With HSE06, we obtain for gallium-site tungsten (WGa) in cubic ordered Ga0.75Al0.25P in P-43m, no. 215 (alloy with an ordered atomic arrangement) a distance between W and its nearest neighbor P in the +1 charge state of 2.36 Å, a displacement of W from the lattice site in charge state +1 of 0.01 Å, a distance between W and its nearest neighbor P in the 0 charge state of 2.35 Å, a displacement of W from the lattice site in charge state 0 of 0.01 Å, a distance between W and its nearest neighbor P in the -1 charge state of 2.33 Å and a displacement of W from the lattice site in charge state -1 of 0.01 Å.

With r²SCAN, we obtain for indium-site tungsten (WIn) in tetragonal ordered In0.5Al0.5P in P-4m2, no. 115 a distance between W and its nearest neighbor P in the +2 charge state of 2.36 Å, a displacement of W from the lattice site in charge state +2 of 0.02 Å, a distance between W and its nearest neighbor P in the +1 charge state of 2.39 Å and a displacement of W from the lattice site in charge state +1 of 0.01 Å.